{"compound": "Sc5SiSe4", "system": "(100) film, about 9 Å thick ({310} on the underlying cubic axes), with S for the outermost Se", "method": "HSE12s", "remark": "doubtful", "work function [eV]": 2.81}
{"compound": "Ba2SrZn intermetallic", "system": "(110) film, thickness ≈ 8 Å, La substituted for the outermost Ba", "method": "optB88-vdW", "work function [eV]": 1.85}
{"compound": "Pd3V2S8 (palladium vanadium sulfide)", "system": "P on the S site (3-fold site) in a sheet, with 12.5% phosphorus", "method": "DFT-PBEsol", "remark": "doubtful", "work function [eV]": 6.42}
{"compound": "VW2CN2", "space_group": "P-6m2", "system": "(11-20) surface, 7.1 Å film", "method": "DFT-PBEsol", "work function [eV]": 4.70}
{"compound": "Co2CuAl3 intermetallic", "space_group": "P4/mmm", "system": "(101) surface plane, t_film = 8.1 Å", "method": "MS1", "remark": "doubtful: the cells may be in different spin or electronic states, so their differences needn't come from the stated change", "work function [eV]": 4.30}
{"compound": "Zn2In3 intermetallic", "system": "(100) film, thickness ≈ 11 Å, Ga substituted for the outermost In", "method": "DFT (r2SCAN)", "work function [eV]": 4.33}
{"compound": "TaSn2S2Se4", "space_group": "C2/m", "system": "sheet, N = 2 layers", "method": "DFT (LDA)", "work function [eV]": 5.56}
{"compound": "NbCu2 intermetallic", "space_group": "I4/mmm", "system": "(100) surface plane, t_film = 6.8 Å", "method": "DFT-PBEsol", "work function [eV]": 4.40}
{"compound": "Ru3Ga2Al intermetallic", "system": "(010) film, approximately 13 Å thick, {110} in cubic notation", "method": "DFT-PBEsol", "work function [eV]": 4.78}
{"compound": "Sc5GeTe5", "space_group": "C2/m", "system": "(100) surface plane, t_film = 18.1 Å", "method": "DFT (LDA)", "work function [eV]": 4.22}
{"compound": "Ta2MoO6", "space_group": "P42/mnm", "system": "(001) surface, 4.3 Å film", "method": "SCAN+rVV10", "work function [eV]": 3.45}
{"compound": "SrAu2Al2 intermetallic", "system": "(100) film, thickness ≈ 9 Å, indices referred to the ordered cell, Ge substituted for the outermost Al", "method": "DFT (r2SCAN)", "work function [eV]": 3.98}